Ta$_3$NbS$_8$ (space group R-3m, no. 166); r2SCAN+rVV10; first-neighbor distance r(Ta–S) 2.46 Å; first-neighbor distance r(Nb–S) 2.48 Å